- Ti$_4$W$_6$O$_{25}$ (titanium tungsten oxide) (I$\bar{4}$): r²SCAN+U (remark: the magnetic order is undecided) net magnetic moment μ 0.1 Bohr magnetons per atom
- NaBa$_2$Sm$_3$Ag$_2$O$_{10}$ (Amm2): r²SCAN (remark: 4f moments left out) net magnetic moment μ 0.0 Bohr magnetons per atom
- KRaZrSbO$_6$ (P4/nmm): r²SCAN net magnetic moment μ 0.0 Bohr magnetons per atom
- Rb$_2$CaHfO$_4$ (rubidium calcium hafnium oxide) (Pbcm): r²SCAN+rVV10 net magnetic moment μ 0.0 Bohr magnetons per atom
- Dy$_{15}$Mg$_2$I$_{16}$Cl$_{31}$ (P1): optB86b-vdW (remark: 4f moments left out) net magnetic moment μ 0.0 Bohr magnetons per atom
- intermetallic ReRu$_2$Ir (Cmcm): r²SCAN net magnetic moment μ 0.0 Bohr magnetons per atom
- CaLa$_2$O$_3$(CO$_3$) (P$\bar{6}$2m): r²SCAN net magnetic moment μ 0.0 Bohr magnetons per atom
- Mg11V10O21 (C2/m): r²SCAN net magnetic moment μ 0.0 Bohr magnetons per atom
- Ti2In2O (P-3m1): r²SCAN+rVV10 net magnetic moment μ 0.0 Bohr magnetons per atom
- Lu2Ge2O7 (P41212): HSE06 net magnetic moment μ 0.0 Bohr magnetons per atom
- Dy$_6$HgSi$_2$ (dysprosium mercury silicide) (Immm): r²SCAN+rVV10 (remark: 4f moments left out) net magnetic moment μ 0.0 Bohr magnetons per atom
- Ti$_2$CuSb$_3$ (titanium copper antimonide) (P$\bar{4}$m2): r²SCAN (remark: the magnetic order is undecided) net magnetic moment μ 0.1 Bohr magnetons per atom
- BaSc8Sn2Te8 (P2/m): r²SCAN net magnetic moment μ 0.0 Bohr magnetons per atom
- NiPdAu5CdIn (P1): r²SCAN net magnetic moment μ 0.0 Bohr magnetons per atom
- La5Y3O12 (I213): HSE06 net magnetic moment μ 0.0 Bohr magnetons per atom
- Rb$_2$GdScO$_4$ (rubidium gadolinium scandium oxide) (P2/c): r²SCAN net magnetic moment μ 0.0 Bohr magnetons per atom